Si(001)-(2×1)-H surface with SB steps (rebonded), reaction H* + H* → H2(g) (recombinative desorption) at the two atoms of the upper terrace's last dimer (Ge-H and Ge-H), 4.73 nm² cell | r2SCAN+rVV10 | transition-state interatomic distance of the H–H bond made in the reaction: 0.93 Å | R(Ge-H) in the transition-state geometry, shorter of the two bonds broken: 1.83 Å | R(Ge-H) in the transition-state geometry, longer of the two bonds broken: 2.01 Å | lower bound on the TS imaginary frequency: 757 cm-1
Si(001)-(2×1) with SB steps having rebonded edges and H passivation away from the reaction site, reaction AsH2* + H* → AsH* + H2(g) (elimination from an adsorbed fragment; the group's H leaves with the other site's H) at two neighbouring rebonded atoms at a step's foot (Si-AsH2 and Si-H), 4.73 nm² cell | r2SCAN+rVV10 | transition-state interatomic distance of the H–H bond made in the reaction: 0.77 Å | TS bond length of the As–H bond that is cleaved: 2.54 Å | TS bond length of the Si–H bond that is cleaved: 2.50 Å | lower bound on the TS imaginary frequency: 243 cm-1
H/Ge(001)-(2×1) with ε∥ = −3.0%, reaction H* + H* → H2(g) (recombinative desorption) at the two atoms of one dimer (Ge-H and Ge-H), 2.41 nm² cell | r2SCAN+rVV10 | transition-state interatomic distance of the H–H bond made in the reaction: 1.06 Å | R(Ge-H) in the transition-state geometry, shorter of the two bonds broken: 1.72 Å | R(Ge-H) in the transition-state geometry, longer of the two bonds broken: 1.98 Å | lower bound on the TS imaginary frequency: 1209 cm-1